Computed values

PET-OMat-S (machine-learned potential) run on (010)-oriented AlGa3InP5 surface (Cm, monoclinic), 3.9 Å thin film finished: γ_surf = 0.6 J/m^2